Simulation summary

formula  symmetry  case  theory  remark  result
CH3CH(CH3)NCHCH3 adsorbate on the Co/Si-terminated CoSi2(110) facet  -  -  rev-vdW-DF2  -  d_min(C–Si), adsorbate C to surface Si 1.95 angstrom; d_min(N–Si), adsorbate N to surface Si 1.75 angstrom; d(C–C) in the adsorbate 1.53 angstrom; d_max(C-N) within the adsorbate 1.49 angstrom
VN  P-6m2  Hf substitutional on vanadium (Hf(V))  r2SCAN  not checked against measurements  heat of solution of hafnium (references: bulk Hf and bulk V) 0.97 eV
Zr in hcp Ru at the symmetric tilt grain boundary with boundary plane (11-21) and rotation axis [1-100]  -  most stable site, one solute atom per 0.84 nm²  r2SCAN  -  minimum Zr-Ru distance from the solute 2.61 angstrom; q_Bader of the Zr solute 1.57 e; Hirshfeld-partitioned magnetic moment of solute Zr 0.00 Bohr magnetons; Voronoi volume of the Zr solute 14.8 Å^3
polar o-HfO2 co-doped on the cation sublattice with Mg (3.12%) and Ta (6.25%)  -  stress-free, one quasi-random Hf29Ta2MgO64 cell, uniform polarization reversal with the polar and spacer layers swapping roles  HSE06 on r2SCAN+rVV10 geometries  not checked against measurements; may be too low, as this method's own top may lie elsewhere  activation barrier for ferroelectric switching 36.8 meV per formula unit